gas-phase abstraction Ir(MeCp)(cod) + CH3 → Ir(cyclo[CH2CH2CHCHCH2CHCHCH])(MeCp) + CH4, cod: 1,5-cyclooctadiene by ωB97M-V//ωB97X-D3(BJ) => Eckart-barrier tunneling enhancement factor at the highest saddle point at 100 °C 6.2, Eckart-barrier tunneling enhancement factor at the highest saddle point at 200 °C 2.9, Eckart-barrier tunneling enhancement factor at the highest saddle point at 300 °C 2.1, Eckart-barrier tunneling enhancement factor at the highest saddle point at 400 °C 1.7
gas-phase protolysis MoO2Br2 + CH3CH(CH3)OH → MoO2(CH3CH(CH3)O)Br + HBr by ωB97M-V//ωB97X-D3(BJ) => Eckart-barrier tunneling enhancement factor at the highest saddle point at 100 °C 1.3, Eckart-barrier tunneling enhancement factor at the highest saddle point at 200 °C 1.2, Eckart-barrier tunneling enhancement factor at the highest saddle point at 300 °C 1.1, Eckart-barrier tunneling enhancement factor at the highest saddle point at 400 °C 1.1
reaction of WCl5 with Si2H6 to form W(SiH3)Cl4 and SiH3Cl in the gas phase by ωB97M-V//ωB97X-D3(BJ) => Eckart-barrier tunneling enhancement factor at the highest saddle point at 100 °C 1, Eckart-barrier tunneling enhancement factor at the highest saddle point at 200 °C 1, Eckart-barrier tunneling enhancement factor at the highest saddle point at 300 °C 1, Eckart-barrier tunneling enhancement factor at the highest saddle point at 400 °C 1
gas-phase protolysis WH2Cp2 + HCOOH → WH2(HCOO)Cp + CpH by ωB97M-V//ωB97X-D3(BJ) => Eckart-barrier tunneling enhancement factor at the highest saddle point at 100 °C 1, Eckart-barrier tunneling enhancement factor at the highest saddle point at 200 °C 1, Eckart-barrier tunneling enhancement factor at the highest saddle point at 300 °C 1, Eckart-barrier tunneling enhancement factor at the highest saddle point at 400 °C 1